Computed values

Task: estimate the r2SCAN+rVV10 result for Fd-3m LaNi2(111) on F-43m InSb(111)A (remark: this method failed a lab check: work of separation).
Answer: ideal work of separation 2.18 J m⁻²

Task: estimate the r2SCAN+rVV10 with HSE06 band edges result for P-31m Ta2N(0001) on Pnnm RuAs2(010) (remark: this method failed a lab check: a barrier's change between two metals on one substrate).
Answer: electron injection barrier -0.0545 eV and hole injection barrier 1.05 eV

Q: What does r2SCAN+rVV10 give for Fm-3m Pt(100) on Pmmn Ag3Sn(100), fit 3?
A: The ideal work of separation is 3.48 J m⁻², the minimum distance across the interface d_min is 2.57 Å and the contact potential difference is 1.19 eV.

Q: What does r2SCAN+rVV10 with HSE06 band edges give for Fm-3m MgO(100) on Fm-3m BaF2(111), fit 2?
A: The valence band offset (film relative to the substrate) is 3.32 eV and the conduction band offset (film relative to the substrate) is 1.18 eV.

Task: estimate the r2SCAN result for the Hf5Ge3 (0001) surface (#193).
Answer: surface energy σ 1.9 J m⁻²

Task: estimate the r2SCAN+rVV10 with HSE06 band edges result for P63/m Si3N4(10-10) on P42/ncm AuI(001).
Answer: valence band offset (film relative to the substrate) -1.36 eV and conduction band offset (film relative to the substrate) 2.32 eV

Q: What does r2SCAN+rVV10 with HSE06 band edges give for the trigonal SrMg2Sb2(0001)/cubic SiC2N4(111) heterojunction?
A: The valence band offset (film relative to the substrate) is 3.12 eV and the conduction band offset (film relative to the substrate) is -1.15 eV.

Task: estimate the r2SCAN+rVV10 result for tetragonal BiOF(001) covered by tetragonal YSi2(101).
Answer: minimum distance across the interface d_min 2.17 Å and interfacial dipole 0.0164 eV

Task: estimate the r2SCAN+rVV10 result for orthorhombic NiSi(001) covered by cubic SrTl(110).
Answer: ideal work of separation 1.91 J m⁻², minimum distance across the interface d_min 2.64 Å and contact potential difference -1.49 eV

Task: estimate the r2SCAN+rVV10 result for cubic HoS(100) covered by cubic Pt(100), lattice match 2.
Answer: ideal work of separation 3.56 J m⁻², minimum distance across the interface d_min 2.60 Å and contact potential difference 3.53 eV

Task: estimate the r2SCAN+rVV10 result for cubic ZnS(110) covered by tetragonal TiAl3(112).
Answer: minimum distance across the interface d_min 2.42 Å and interfacial dipole -0.303 eV

Q: What does r2SCAN+rVV10 with HSE06 band edges give for the triclinic CaGe2O5(010)/tetragonal CuGaSe2(101) heterojunction?
A: The valence band offset (film relative to the substrate) is -4.03 eV and the conduction band offset (film relative to the substrate) is -0.726 eV.

Q: What does HSE06+SOC give for the InAs–Al0.8125Ga0.1875As0.25Sb0.75 heterointerface, coherently strained to (001)-oriented InP?
A: The conduction band offset (second layer relative to the first layer) is 1.12 eV, the valence band offset (first layer relative to the second layer) is -0.184 eV, the theoretical band gap Eg of the first layer is 0.319 eV and the theoretical band gap Eg of the second layer is 1.26 eV.

Task: estimate the r2SCAN+rVV10 result for HfO2(100) [Pca21] covered by cubic HfC(100) (remark: this method failed a lab check: work of separation).
Answer: ideal work of separation 2.07 J m⁻²

Q: What does r2SCAN+rVV10 with HSE06 band edges give for TiAl(101) deposited on Hf-terminated SrHfO3(010)?
A: The electron injection barrier is 1.88 eV.

Q: What does r2SCAN+rVV10 with HSE06 band edges give for the cubic MgO(100)/tetragonal Sr4P2O(001) heterojunction?
A: The valence band offset (film relative to the substrate) is -2.76 eV and the conduction band offset (film relative to the substrate) is 2.02 eV.

Task: estimate the r2SCAN+rVV10 with HSE06 band edges result for the cubic CsCl(110)/monoclinic Ga2O3(100) heterojunction.
Answer: valence band offset (film relative to the substrate) 0.359 eV and conduction band offset (film relative to the substrate) 2.78 eV

Task: estimate the r2SCAN+rVV10 result for Fm-3m Rh(111) on P63/mmc Ru(10-11), fit 3.
Answer: ideal work of separation 5.63 J m⁻², minimum distance across the interface d_min 2.49 Å and contact potential difference 0.0903 eV

Q: What does r2SCAN+rVV10 give for orthorhombic Bi2S3(100) covered by orthorhombic Ru2Si(100)?
A: The minimum distance across the interface d_min is 2.23 Å and the interfacial dipole is -0.207 eV.

Q: What does r2SCAN+rVV10 give for tetragonal LaSF(001) covered by cubic Ag(100)?
A: The minimum distance across the interface d_min is 2.76 Å and the interfacial dipole is -0.293 eV.

Task: estimate the r2SCAN+rVV10 result for I4/mmm Ca2ZnN2(001) on P63/mmc Mg3BN3(10-12).
Answer: minimum distance across the interface d_min 2.04 Å and interfacial dipole -0.739 eV

Q: What does r2SCAN+rVV10 with HSE06 band edges give for the orthorhombic Ca2SnO4(010)/cubic C(111) heterojunction?
A: The valence band offset (film relative to the substrate) is -0.862 eV and the conduction band offset (film relative to the substrate) is -1.69 eV.

Q: What does r2SCAN+rVV10 give for Fm-3m HfN(100) on Pm-3m Sr3SnO(100)?
A: The ideal work of separation is 1.27 J m⁻², the minimum distance across the interface d_min is 2.74 Å and the contact potential difference is -1.26 eV.

Task: estimate the r2SCAN+rVV10 with HSE06 band edges result for the tetragonal RuO2(100)/tetragonal Si3Ge(112) [diamond structure (110)] interface (remark: this method failed a lab check: a barrier's change between two metals on one substrate).
Answer: electron injection barrier 0.605 eV and hole injection barrier 0.220 eV